Computed values

When cubic Rb4SrNp3O12 in Im-3m is calculated with r²SCAN+U, the magnitude of the Np spin magnetic moment with spin-orbit coupling is 0.90 μ_B.